First-principles data

With optB88-vdW//rev-vdW-DF2, we obtain for Cl loss from SiH2Cl2* to give SiH2Cl* and Cl* on the Si-terminated (110) facet of Mo3Si already carrying 8.9 Si adatoms per nm² (slab area 1.35 × 10⁻¹⁴ cm² per cell) (remark: not checked against measurements) a reaction energy at infinite separation of the adsorbed species of -0.71 eV.
Calculations on a free-standing 1.16 nm thick (0001) film of Ti (P63/mmc) (5 atomic layers, 300 K, current along [1-100]) with RPBE on rescaled r2SCAN geometries (remark: not checked against measurements; functionals differ widely on its moments) yield a ballistic conductance divided by width (Gb/W) of 8.42 G₀/nm, a ballistic conductance per unit area of 0.557 ×10¹⁵ S/m², a per-area ballistic conductance ratio (G/A)/(G/A)_bulk of 0.926, a bulk-normalized conductivity (CRTA, same τ as bulk) of 0.748 and a fraction of the ballistic conductance carried by the more conductive spin channel of 50 %.
With r2SCAN meta-GGA, we obtain for an In atom (bonded to 5 O and 1 H; to 5 O without the defect; 2.18 Å from the defect) at an O vacancy with one H 2.8 Å away (charge -1; as H on metal; the missing O was bonded to 3 In; the metals nearest to the vacant site are In at 1.5 Å, In at 1.9 Å, In at 2.3 Å, In at 2.8 Å and In at 3.4 Å) in amorphous oxide of In and Zn in the atomic ratio 5:1 (remark: such values missed their lab check, which had only other elements; a learned potential made the glass; metals trap two of the electrons, and in HSE06 such forms are almost never as stable as charge +1) a ¹¹⁵In NQCC (C_Q) of 193 MHz and an asymmetry parameter of the nuclear quadrupole interaction of 0.70.
Calculations on an O atom (bonded to H and C, and to Si of the surface) of intact adsorbed MeOH on bare (10-10) face of beta-Si3N4 (areal coverage of 0.76 per square nanometer) with r2SCAN ΔSCF on r2SCAN+rVV10 geometries (remark: not checked against measurements) yield an O 1s CLS (ref. O bonded to H and C in MeOH gas) of 3.13 eV, an initial-state part of the O 1s shift (relative to O bonded to H and C in gaseous MeOH) of 4.90 eV and a final-state (screening) part of the O 1s shift (relative to O bonded to H and C in gaseous MeOH) of -1.77 eV.
Calculations on randomly distributed substitutional Zn on Rh sites in rhodium (Fm-3m, #225) (defect-to-lattice-site ratio 12.0:100) with DFT (PBEsol) yield a root-mean-square displacement of atoms from their ideal lattice positions of 0.02 Å and a maximum principal strain relative to the perfect crystal at equal volume, in any cell, ±2 percentage points of 0.1 %.
With r2SCAN meta-GGA, we obtain for R3m InGaZnO4 with W substituted for 4% of the In atoms (4.9×10²⁰ cm⁻³) (Ga and Zn on distinct layers, neutral supercell dopants, host r2SCAN lattice constants, 3m site symmetry, SOC neglected) (remark: not checked against measurements) a calculated intrinsic band gap of the host material of 1.749 eV.
Calculations on the gas-phase abstraction reaction of Cl atoms with Ga(C2H5)3 to give Ga(CH3CH)(C2H5)2 and HCl with ωB97M-V//ωB97X-D3(BJ) yield a quantum tunnelling correction factor at 100 °C from the Eckart model for the highest transition state of 1, a quantum tunnelling correction factor at 200 °C from the Eckart model for the highest transition state of 1, a quantum tunnelling correction factor at 300 °C from the Eckart model for the highest transition state of 1 and a quantum tunnelling correction factor at 400 °C from the Eckart model for the highest transition state of 1.
Calculations on a C atom (in C2H3O2; bonded to 3 H and C) of reacted acetic acid (split into C2H3O2 (on In) and H (on O)) on bixbyite-phase In2O3(111) after hydroxylation, with 3.4 OH/nm² in bridging positions (areal coverage of 0.56 per square nanometer) with r2SCAN ΔSCF on r2SCAN+rVV10 geometries (remark: not checked against measurements; other products may be lower) yield a BE(C 1s) − BE(C 1s, C bonded to 3 H and C in AcOH gas) of -1.57 eV, an initial-state C 1s CLS vs. C with 3 H and one C as nearest neighbors in AcOH vapor of -0.36 eV and a C 1s final-state shift vs. C with 3 H and one C as nearest neighbors in AcOH vapor of -1.21 eV.
Calculations on an O atom (bonded to 3 Ga at 1.86 to 1.99 Å) in amorphous In-Ga-Zn oxide (In:Ga:Zn = 2:3:1) (defect-free, quenched sample 4) with r2SCAN meta-GGA (remark: such values missed their lab check; a learned potential made the glass) yield a nuclear quadrupole coupling constant C_Q of ¹⁷O of 3.78 MHz and an asymmetry parameter of the nuclear quadrupole interaction of 0.67.
With rev-vdW-DF2, we obtain for COOH adsorbed on Mo(110) precovered with 1.1 PhMe per nm² (slab area 1.75 × 10⁻¹⁴ cm² per cell) (remark: this method missed its lab check on clean surfaces; the clean surface's cell may differ in width) an adsorption energy relative to that on the clean surface (positive = destabilized) of -0.04 eV.
Calculations on gaseous BMe2(SMe) (name: (methanethiolato)dimethylborane) with binary-encounter-Bethe (BEB) theory on G0W0 levels//ωB97X-D3(BJ) (remark: this method missed its lab check) yield a maximum total electron-impact ionization cross section of 15.7 Å².
Calculations on a C atom (in C5HF6O2; bonded to H and 2 C) of reacted hexafluoroacetylacetone (enol) (split into C5HF6O2 (on Hf) and H (on O)) on (-111)-oriented monoclinic HfO2 with a hydroxylated surface holding 2.3 terminal OH, 2.3 bridged OH and 2.3 H2O per square nanometre (areal coverage of 0.76 per square nanometer) with r2SCAN+rVV10 (remark: other products may be lower) yield a bonded C–H distance of 1.08 Å, a shortest C-C bond distance of 1.39 Å, a longest C–C bond length of 1.41 Å and a height above the topmost non-hydrogen atom of the adsorbate-free surface of 2.3 Å.
Calculations on extra O atom at an interstitial site near the amorphous HfO2/amorphous InGa3Zn2O8 interface (3.1 Å into amorphous HfO2 from interface 1, bonded to 1 Hf + 2 O at charge +2 and to 4 Hf at charge -2, EF at the VBM of amorphous InGa3Zn2O8, relative to O2 molecules) with HISS (remark: one site in one model; includes a wider rearrangement of the stack; the defect moves or rebonds away from this site; not converged with the cell's size; its depth differs with its charge; not checked against measurements) yield a ΔEf, charge state -2 of 6.01 eV.
With HISS, we obtain for an intact Si–O bond near the interface between SiO2 and 4H-SiC(11-20) (0.2 Å into the 4H-SiC from interface 1, total charge 0, reaction: Si-O + H2 → Si-H + H-O) (remark: one path at one site in one model; not checked against measurements) an initial-state energy, EIS, with the lone neutral site and H2 in the gas phase as the energy zero of 0.07 eV, an ETS relative to neutral site + H2(g) of 3.35 eV and a final-state energy relative to the isolated neutral site and gas-phase H2 of 1.79 eV.
Calculations on Mn_6 on Ru(0001) with every fcc hollow filled by H (most stable flat-lying geometry) with r2SCAN+rVV10 yield a minimum Mn-Mn interatomic distance in the cluster of 2.62 Å, a d_min to surface H of 1.97 Å, a qB(cluster) of 3.05 e, a net spin magnetization of the cluster by Hirshfeld partitioning of 1.0 Bohr magnetons and an adhesion energy relative to the free cluster frozen in its supported geometry (positive = bound) of 12.01 eV.
With DFT (PBEsol), we obtain for an isolated Ti adatom on Ir(110) (remark: the same calculation in r2SCAN+rVV10 missed its lab check on barriers) a minimum activation energy for surface diffusion by hopping of 0.403 eV, a surface migration energy by the hopping mechanism, second easiest direction of 1.434 eV and an exchange diffusion barrier with a surface atom of 0.898 eV.